DFT results

hexagonal ruthenium monoboride [P-6m2, hexagonal], (11-20) surface, slab thickness = 5.7 Å / HSE06 / computed VBM–CBM gap: 0.00 eV